HfF4 adsorbed on TiN(111), with a full layer of O in the places of the next N, coverage 1.08 per nm², intact | vdW-DF2 (remark: not checked against measurements; partly dissociated, with a bond stretched by over 18%; an idealized termination; at best metastable, as a reacted form is lower in r2SCAN+rVV10; a bond of the surface opens) | binding energy to the surface (negative if bound): -1.47 eV
methylated amorphous SiO$_{2}$ with 2.8 Si-CH$_{3}$/nm² and 1.4 OH/nm² (model of SiOCH), reaction OH* + PhPO3H2 → C6H6O3P* + H2O (PhPO3H2 = phenylphosphonic acid), supercell area 1.45 nm², p$_{gas}$ = 10 Pa | transition-state theory on ωB97M-V//r2SCAN+rVV10 (remark: r2SCAN+rVV10 missed its lab check on sticking probabilities; one patch of a glass that a learned potential made; the slab may have a lower form) | Arrhenius activation energy at 250 °C, relative to the adsorbed state: 1.97 eV | log10 of the first-order rate constant for reaction of the adsorbed species, in s⁻¹, at 250 °C: -5.8 | log10 of the reactive sticking coefficient at 250 °C: -11.8
tetragonal rutile stannic oxide, Nb substitutional on Sn (Nb$_\text{Sn}$), best-case growth conditions for incorporation, μ_Nb = -3.22 eV and μ_Sn = 0 eV with the elemental standard states as zero | r2SCAN with HSE06 band edges (remark: not checked against measurements) | formation energy at the VBM for charge state +1: -2.66 eV | defect formation energy at mid-gap: -1.23 eV
reaction Ru(cymene)(chd)* → Ru(cyclo[CH2CHCHCHCHCH])(cymene)* + H* on Ru(0001) precovered with 3.8 NH per nm², 1.59 nm² cell, chd: 1,3-cyclohexadiene, cymene: p-cymene | rev-vdW-DF2 (remark: this method missed its lab check on clean surfaces' barriers; any barrier to entering the layer is left out) | transition-state energy relative to the gas-phase reactant: -0.21 eV
free-standing (210) slab of antipolar orthorhombic (Pbca) Hf$_{0.5}$Zr$_{0.5}$O$_{2}$ with 8 cation layers, 10.0 x 5.2 x 5.1 Å reference cell for hkl, interleaved Hf and Zr planes, uncovered surfaces | r2SCAN+rVV10 (remark: not checked against measurements; the k-mesh can miss a band edge) | electron affinity from the bulk band edge for the surface with the higher vacuum level: 1.82 eV | electron affinity E$_{vac}$ − E$_{C}$ (bulk E$_{C}$, lower of the two faces' vacuum levels): 1.71 eV
the gas-phase reaction SiH3(NsBu2) → SiH2(NsBu2) + H | ωB97M(2)//PBE0-D3(BJ) | bond dissociation enthalpy, ΔH_298: 373.2 kJ mol⁻¹
CHCCHCO adsorbed on Si-terminated CoSi2(111) | rev-vdW-DF2 (remark: this method missed its lab check on binding energies) | harmonic-oscillator adsorption free energy at 10 Pa, 200 °C: -1.56 eV | harmonic-oscillator adsorption free energy at 10 Pa, 300 °C: -1.22 eV | harmonic-oscillator adsorption free energy at 10 Pa, 400 °C: -0.89 eV
a-InGaZnO (In:Ga:Zn = 1:1:2), O vacancy (charge +1; the missing O was bonded to 3 In and 1 Zn; nearest metals Zn at 1.9 Å, In at 2.1 Å, In at 2.4 Å, In at 2.7 Å and Zn at 3.6 Å) | LAK on r2SCAN geometries (remark: not checked against measurements; a learned potential made the glass; it may ionize in a larger cell; this form is never the stable one in HSE06) | square root of the second central moment of the full EPR spectrum due to In, Ga and H hyperfine interactions: 381.7 mT | overall ESR hyperfine broadening from In, Ga and H nuclei (standard deviation σ, single dominant nucleus excluded): 28.6 mT | participation ratio (PR) of the spin density as a fraction of a roughly 160-atom cell: 0.055
decomposition of the PH adsorbate to H and P adatoms on iridium (111) | RPBE//rev-vdW-DF2 (remark: not checked against measurements) | energy change of the surface reaction, each species adsorbed on its own: -0.52 eV
2×1-reconstructed Si(100) with both atoms of each dimer terminated by one H apiece, MoO2Cl2 adsorbed on a full inhibitor layer of butylphosphonic acid (bound by BuPO3H2 + H* → PC4H10O3* + H2; 5.1 per nm²), 1.18 nm² supercell | HSE06-D3(BJ)//r2SCAN+rVV10 (remark: not checked against measurements) | energy change on adsorption of the intact molecule (negative if bound): -0.39 eV
gas-phase reaction MoCl5 + SiH(OSiH3)3 → MoHCl4 + SiCl(OSiH3)3, second reactant: a molecular model of a hydride; surface modeled: silica | ωB97M-V//ωB97X-D3(BJ) (remark: not checked against measurements) | 298 K reaction enthalpy: -59.6 kJ mol⁻¹ | ΔG of reaction at 100 °C and 1 bar: -71.0 kJ mol⁻¹ | ΔG of reaction at 200 °C and 1 bar: -73.2 kJ mol⁻¹ | ΔG of reaction at 300 °C and 1 bar: -75.2 kJ mol⁻¹ | ΔG of reaction at 400 °C and 1 bar: -77.0 kJ mol⁻¹
the reaction Al(N(CH3)2)2* + TiCl4* → Al(N(CH3)2)2Cl* + TiCl3* on Al-terminated Al3Ti(110) | rev-vdW-DF2 (remark: this method puts whole depositions too far uphill) | energy change of the surface reaction, each species adsorbed on its own: 0.08 eV
a-InGaZnO (In:Ga:Zn = 10:1:1), In atom (with a share of the trapped electrons; neighbours O at 2.06, 2.14 and 2.19 Å; nearest metal In at 3.07 Å; 3.76 Å from the defect) at interstitial H (charge -1; as a hydroxyl; nearest metals In at 2.6 Å, In at 2.7 Å, In at 2.7 Å, In at 2.8 Å and In at 2.9 Å) | LAK ΔSCF on r2SCAN geometries (remark: not checked against measurements; a learned potential made the glass; it may ionize in a larger cell; metals trap two of the electrons, and in HSE06 such forms are almost never as stable as charge +1; without the cell's charged background, about 0.2 eV higher per unit of positive charge) | In 3d core-level shift (CLS) from the mean In binding energy in the pristine film: -0.35 eV
amorphous Si$_{3}$N$_{4}$ with 4.3 NH$_{2}$ and 4.3 NH per 100 Å² of surface, Hf(NO3)4 adsorbed on a full inhibitor layer of acetylacetone (enol) (bound by Hacac + NH2* → C5H7O2* + NH3; 3.4 per nm²), less one molecule per cell,, 1.16 nm² supercell | transition-state theory on ωB97M-V//r2SCAN+rVV10 (remark: not checked against measurements; one patch of a glass that a learned potential made; the slab has a lower form; with estimated vibrations) | Arrhenius activation energy E$_{a}$,des for desorption of the intact molecule, T = 250 °C: 1.59 eV | log10 of the rate coefficient for molecular desorption in s⁻¹ at 150 °C: 1.6 | log10 of the rate coefficient for molecular desorption in s⁻¹ at 250 °C: 5.2 | log10 of the rate coefficient for molecular desorption in s⁻¹ at 350 °C: 7.7
Cu (copper) in Fm$\bar{3}$m, cubic, Ge substituting for Cu at an intrinsic stacking fault (ISF) on (111) | r²SCAN (remark: not checked against measurements) | E$_{seg}$ at the site nearest the fault plane, negative for binding: -0.105 eV
second intermediate in the aqueous cleavage of the Si-O bond of SiF3-OSi(OH)3 (a cluster model of SiO2) by OH⁻ with N(CH3)4⁺, 3 further explicit waters, etchant at 1 mol/L, its parts already together, associative path; at this point: adduct | B3LYP-D4/C-PCM | Si–O_LG distance (LG: leaving group): 1.713 Å